Calculated properties

| Formula | Symmetry | System | Theory | Mean density of states in a window of roughly ±0.2 eV centred on EF [states/eV per atom] | Mean carrier speed at the Fermi energy [10⁵ m/s] |
|---|---|---|---|---|---|
| AuGeSb | P3m1 | with the lattice vectors of AuGeAs | DFT (PBEsol) | 0.368 | 12.23 |